DFT results

- β-Ga2O3 (space group C2/m), Fe on Ga's site next to Ge on Ga's site, charge 0, spin 2, on the Ga site with 4 O at a mean 1.84 Å and the Ga site with 6 O at a mean 2.00 Å, about C1 symmetry, nucleus: Ga with 4 O at 1.81 to 1.86 Å, 3.36 Å from the atom with the most spin: r2SCAN on HSE06 geometries (remark: the isotropic part lacks core polarization; in a test radical the isotropic part was over 25% off the all-electron value) Fermi contact term for ⁶⁹Ga 12.1 MHz, ⁶⁹Ga anisotropic hyperfine parameter b (A∥ = a + 2b) 0.66 MHz
- wurtzite GaN (space group #186), Au_Ga, charge 0, spin 1, about Cs symmetry, nucleus: Ga with 4 N at 1.93 to 1.95 Å, 3.32 Å from the atom with the most spin, mean of 2 alike: PBEsol on HSE06 geometries (remark: the ground state is unsure; the isotropic part lacks core polarization) Fermi contact term for ⁶⁹Ga -22.6 MHz, ⁶⁹Ga anisotropic hyperfine parameter b (A∥ = a + 2b) -0.82 MHz
- zinc-blende GaAs (space group #216), C_As–V_As pair, charge +1, spin 1/2, about Cs symmetry, nucleus: Ga with 3 As at 2.44 to 2.45 Å, with the most spin: DD-PBE0 on HSE06 geometries (remark: this charge is never the stable one; the isotropic part lacks core polarization) Fermi contact term for ⁶⁹Ga 552 MHz, ⁶⁹Ga anisotropic hyperfine parameter b (A∥ = a + 2b) 60.3 MHz